DFT results

tetragonal GeSc2Se2Te2 (I-4m2, No. 119), (001) plane strained biaxially by -3.6% by TASK => direction-averaged hole mass m_h (harmonic mean) 0.134 m0
Ga4TeSe2S (P3m1), -1% uniaxial strain along [11-20] by PBE+D3(BJ) => V/N 25.1 Å³ per atom